Computed values

Sc2TcCu (space group Fm-3m)
functional: r²SCAN
theoretical bandgap: 0.00 eV

LiW2O6 (space group P4_2/mnm)
functional: HSE06
theoretical bandgap: 0.00 eV

CdIn2GeN4 (space group I-42m)
functional: r²SCAN
theoretical bandgap: 0.45 eV

CoIrSb6 (space group Pccm)
functional: HSE06
theoretical bandgap: 0.55 eV

BiIn2S4 (space group P4/nnc)
functional: r2SCAN+rVV10
theoretical bandgap: 2.29 eV

Cs4NiPdSbP3 (space group Amm2)
functional: DD-RSH-CAM with spin-orbit coupling
theoretical bandgap: 1.41 eV

K4In3AlP4 (space group Pm)
functional: G0W0 with spin-orbit coupling
theoretical bandgap: 1.49 eV

Zn2AuInTe4 (space group I-4)
functional: r²SCAN
theoretical bandgap: 0.54 eV